Calculated properties

compound & system & functional & remark & BE(Mo 3d5/2) relative to the Fermi edge with single-line experimental calibration [eV] & ΔBE(Mo 3d5/2) vs. the substrate peak [eV] \\
\hline
bare Mo(110) slab & surface Mo atom (bonded to H and 10 Mo; level with the adsorbate-free surface's top heavy atom; one of 2 alike) beside the adsorbed product of the step AlHMe2 → AlMe2* + H*, surface coverage 0.89 nm⁻² & RPBE ΔSCF on r2SCAN+rVV10 geometries & its lab check passed, but had no case like this; the product may have lower forms & 227.71 & -0.19 \\